Simulation summary

rhombohedral BaSnF6 (space group R-3, no. 148), element: F, hole: whole / r2SCAN, with a whole hole / first inflection of the F K edge with a whole hole 686.0 eV / first peak of the F K edge with a whole hole 686.4 eV / cross-section at the first peak of the F K edge with a whole hole 0.432 Mb / tallest peak of the F K edge with a whole hole 690.0 eV
tetragonal Ga2SiO5 (space group I41/amd, no. 141), temperature: 300, grain: 20 / Boltzmann equation in PET-MAD, on a structure that the potential relaxed and DFT didn't / share of the lattice thermal conductivity that is tunnelling between modes at 300 K by the Boltzmann equation in a learned potential 5.95 % / share of the heat-carrying phonons' scattering that is by four-phonon collisions at 300 K by the Boltzmann equation in a learned potential 6.1 % / free path beyond which half of the heat is carried at 300 K by the Boltzmann equation in a learned potential 21.1 nm / lattice thermal conductivity along a at 300 K by the Boltzmann equation in a learned potential 13.34 W/(m K) / lattice thermal conductivity along b at 300 K by the Boltzmann equation in a learned potential 13.34 W/(m K) / lattice thermal conductivity along c at 300 K by the Boltzmann equation in a learned potential 5.83 W/(m K)
K2GeSe3 (space group P-1) / DFT-HSE06 / theoretical band gap 2.66 eV
orthorhombic Sr3Al2Sn2 (space group Immm, no. 71) / r2SCAN+rVV10 / shear modulus 29 GPa / Young's modulus 70 GPa
monoclinic BiInSe3 (space group P21/m, no. 11) / r2SCAN+rVV10 / bulk modulus 36 GPa
cubic Eu2RhH6 (space group Fm-3m, no. 225) / DFT-r2SCAN / largest atomic moment 6.78 μB / magnetisation 1.59 T / size of the spin polarisation at Fermi level 20 %
monoclinic Zn3TeSe2 (space group Cc, no. 9) / an optimally tuned hybrid with spin-orbit coupling / theoretical band gap 2.64 eV
Zr3AsTe3 (space group R3m) / r2SCAN+rVV10 / bulk modulus 48 GPa
BeZnGe2As4 (space group I-42m) / r2SCAN+rVV10 / bulk modulus 76 GPa
AgScS2 (space group P-3m1) / DFT-HSE06 (remark: with a line 74% as strong at 212 cm⁻¹) / frequency of the strongest Raman line in HSE06 298 cm⁻¹
CaPtSn (space group Pnma) / r2SCAN, with independent particles / film's extinction coefficient k at 193 nm 1.78 / film's refractive index n at 193 nm 1.48 / thickness for an optical density of 3 at 193 nm 61 nm
paraelectric BaAl2O4 / DFT-r2SCAN / shear modulus 40 GPa / Young's modulus 105 GPa
cubic Ca5B3N6 (space group Im-3m, no. 229) / r2SCAN+rVV10 / shear modulus 46 GPa / Young's modulus 119 GPa
tetragonal SrZnAsF (space group P4/nmm, no. 129) / DFT-HSE06 / theoretical least direct gap 1.51 eV
monoclinic SrLaZnRuO6 (space group Pc, no. 7) / HSE06, on the structure from r2SCAN / electronic permittivity 5.31
Ta5N6 (space group P63/mcm) / DFT-r2SCAN / formation energy -1.31 eV/atom
tetragonal Zn3BeTe4 (space group I-42m, no. 121), temperature: 900, bands: hse06, carriers: electrons, doping: 19 / strained cells' stresses (r2SCAN+rVV10) / longitudinal modulus, as AMSET was given it 93 GPa
cubic SnH6S2Cl6 (space group P213, no. 198) / r2SCAN+rVV10 / net magnetic moment 0.00 μB/atom
monoclinic CoZr2Se4 (space group C2/m, no. 12) / r2SCAN, from the Fermi surface / mean plasma frequency 2.62 eV
B27 HfB / DFT-r2SCAN / ratio of the second-greatest to the greatest of the three principal plasma energies 0.61 / share of sunlight that a flat surface absorbs 51 % / transmittance of daylight through a film 10 nm thick 31 % / plasmonic quality −ε1/ε2 at 633 nm 0.00 / reflectance at 633 nm 42 % / contrast of the reflectance between polarisations at 633 nm 15 points
tetragonal Ca3SnSe4 (space group P4/mmm, no. 123) / r2SCAN+rVV10 / lattice thermal conductivity along a at 300 K by the Boltzmann equation in r2SCAN 5.28 W/(m K) / lattice thermal conductivity along b at 300 K by the Boltzmann equation in r2SCAN 5.28 W/(m K) / lattice thermal conductivity along c at 300 K by the Boltzmann equation in r2SCAN 2.49 W/(m K) / free path beyond which half of the heat is carried at 300 K by the Boltzmann equation in r2SCAN 11.1 nm / mean lattice thermal conductivity with one isotope of each element at 300 K by the Boltzmann equation in r2SCAN 4.52 W/(m K) / share of the heat-carrying phonons' scattering that is by four-phonon collisions at 300 K by the Boltzmann equation in r2SCAN 18.9 %
LaInO (space group P4/nmm), (102) surface / DFT-r2SCAN / work function 2.79 eV
(001)-oriented parkerite-type Ni3Bi2Se2 surface, no spin / r2SCAN+rVV10 / work function 4.49 eV
orthorhombic RbTlTiO3 (space group Pnma, no. 62) / r2SCAN+rVV10 / theoretical band gap 3.17 eV
(21-30)-oriented hexagonal Ba(OH)I surface (space group P63mc, no. 186) / r2SCAN+rVV10 / surface energy 0.37 J/m2
LaTcSi (space group P4/nmm) / DFT-r2SCAN / theoretical band gap 0.00 eV
CuAl3As2Se2 (space group P-4m2) / DFT-r2SCAN / volume 22.2 Å³/atom
orthorhombic HfTi2Sb (space group Cmcm, no. 63) / G0W0@r2SCAN / lifetime of electrons at 2 eV by G0W0 6.8 fs / inelastic mean free path of electrons at 2 eV by G0W0 1.2 nm / inelastic mean free path of electrons at 5 eV by G0W0 0.4 nm / lifetime of holes at 2 eV by G0W0 3.7 fs / inelastic mean free path of holes at 2 eV by G0W0 0.6 nm
ε-Cu3Sn (space group Pmmn) / DFT-r2SCAN / density 9.16 g/cm³ / energy above competing phases 32 meV/atom / cohesive energy 3.70 eV/atom / states at Fermi level 0.26 per eV per atom; vs experiment: density 8.9 g/cm³ (orthorhombic Cu3Ti type)
monoclinic K2In2Te3 (space group C2/m, no. 12) / r2SCAN+rVV10 / largest acousto-optic figure of merit for longitudinal sound 28.80 10⁻¹⁵ s³/kg / largest Brillouin figure n⁷p²/ρv 699.6 10⁻⁹ m² s/kg / change of the mean refractive index with pressure 24.94 10⁻³ per GPa / largest stress-optic coefficient 32.72 per TPa
orthorhombic Al4CO4 (space group Cmc21, no. 36) / G0W0 with the Bethe-Salpeter equation (from r2SCAN) (remark: estimated for the indirect exciton, with the direct one at 5.84 eV) / theoretical optical gap by G0W0 and the Bethe-Salpeter equation 5.69 eV
orthorhombic Y2SO6 (space group P212121, no. 19) / DFT-r2SCAN / density 4.91 g/cm³ / energy above competing phases 342 meV/atom / cohesive energy 5.75 eV/atom